Calculated properties

Within HSE, BaNi2Al9 (space group P6/mmm) (r2SCAN structure) is found to have an average carrier speed at the Fermi level of 7.18 ×10⁵ m/s.
La3V2N6 (space group I4/mmm) (r2SCAN structure) was studied in GGA-PBEsol, where its average carrier speed at the Fermi level equals 4.04 ×10⁵ m/s.
Mo3S3Br (space group R-3) (r2SCAN structure) was studied in GGA-PBEsol, where its average carrier speed at the Fermi level equals 1.65 ×10⁵ m/s.
Within LAK, L12 Zr3Al (r2SCAN structure) is found to have an average carrier speed at the Fermi level of 4.05 ×10⁵ m/s.
Au2PbP2 (space group Cmcm) (r2SCAN structure, axes a < c < b) was studied in GGA-PBEsol, where its average carrier speed at the Fermi level equals 8.05 ×10⁵ m/s.
MgPt5P (space group P4/mmm) (r2SCAN structure) was studied in r²SCAN with spin–orbit coupling, where its average carrier speed at the Fermi level equals 5.29 ×10⁵ m/s.
Within HSE, Lu5Ir3 (space group P63/mcm) (r2SCAN structure) is found to have an average carrier speed at the Fermi level of 4.57 ×10⁵ m/s.
Within HSE, LaRuGe (space group P4/nmm) (r2SCAN structure) is found to have an average carrier speed at the Fermi level of 4.00 ×10⁵ m/s.
LaOs2B2 (space group Fddd) (r2SCAN structure, axes a < b < c) was studied in GGA-PBEsol, where its average carrier speed at the Fermi level equals 3.99 ×10⁵ m/s.
BaSn5 (space group P6/mmm) (r2SCAN structure) was studied in LAK, where its average carrier speed at the Fermi level equals 11.6 ×10⁵ m/s.
Within HSE, Ca2Pd2Ag (space group Immm) (r2SCAN structure, axes a < b < c) is found to have an average carrier speed at the Fermi level of 9.58 ×10⁵ m/s.
Within HSE, Ti3O (space group P312) (r2SCAN structure) is found to have an average carrier speed at the Fermi level of 2.09 ×10⁵ m/s.